Computed values

| Formula | Space group | System | Functional | Remark | Result |
|---|---|---|---|---|---|
| non-crystalline Ga-Zn oxide of metal composition Ga:Zn = 1:5 | - | Zn atom (neighbours O at 1.92, 2.00 and 2.09 Å; H at 1.67 Å; nearest metal Zn at 2.87 Å; 1.67 Å from the defect) at an O vacancy holding two H (charge +2; as one H on metal and a hydroxyl; the missing O was bonded to 4 Zn; nearest metals Zn at 1.9 Å, Zn at 1.9 Å, Zn at 2.3 Å, Zn at 2.9 Å and Zn at 3.1 Å) | HSE06 ΔSCF on r²SCAN geometries | not checked against measurements; a learned potential made the glass; without the cell's charged background, about 0.2 eV higher per unit of positive charge | Zn 2p core-level binding energy shift relative to the Zn average in the defect-free film 1.02 eV |
| zinc blende ZnSe | F-43m | zinc divacancy, charge -2, atom: Zn with 3 Se at 2.37 to 2.40 Å, 4.3 Å from the defect | r²SCAN ΔSCF | such values missed their lab check, which had only other elements | ΔE_B(Zn 2p) relative to the perfect crystal 0.18 eV; Zn 2p initial-state CLS vs. defect-free bulk 0.14 eV; ΔE_B(Zn 2p) due to final-state effects (vs. the pristine host) 0.04 eV |
| a-HfO2-coated a-InGaZn4O7 | - | Zn atom (bonded to 4 O at 1.95 to 2.12 Å; 2.0 Å from the defect's centre; 1.5 Å into the amorphous InGaZn4O7 from the interface) at an O vacancy (charge 0; 0.6 Å into the amorphous InGaZn4O7 from the interface) in a stack | PBEsol ΔSCF on HSE06 geometries | atoms' shifts narrowly missed their lab check; one small model of the interface | Zn 2p binding energy shift relative to the average inside the defect-free amorphous InGaZn4O7 -0.43 eV; initial-state Zn 2p CLS vs. the mean line of the defect-free a-InGaZn4O7 interior -0.04 eV; core-hole relaxation contribution to the Zn 2p chemical shift vs. the defect-free a-InGaZn4O7 interior average -0.39 eV |